First-principles data

We ran rev-vdW-DF2 on adsorbed H₂O₂ on Rh(111) bearing 1.3 preadsorbed 1,1,1,5,5,5-hexafluoroacetylacetonate (hfac) groups per nm² (1.57 nm² cell, hfac: hexafluoroacetylacetonate) (remark: an adsorbed state may be short-lived) and found that its shortest adsorbate-to-substrate O–Rh bond distance is 2.13 Å, its largest O-H bond length inside the adsorbate is 1.02 Å and its r(O–O) within the adsorbate is 1.49 Å.